Computed values

Within HSE06 on r²SCAN geometries, an O atom (bonded to 3 In and 1 Ga; 3.17 Å from the defect) at an O vacancy holding two H (charge 0; as two H on metals; the missing O was bonded to 4 In; nearest metals In at 2.1 Å, In at 2.2 Å, In at 2.4 Å, In at 2.6 Å and In at 3.8 Å) in amorphous InGaZnO_x (In/Ga/Zn molar ratio 3/1/1) (remark: such values missed their lab check; a learned potential made the glass; the structure isn't a minimum in HSE06; the sign means little, as η is near 1) is found to have a quadrupole coupling C_Q of ¹⁷O of -1.72 MHz.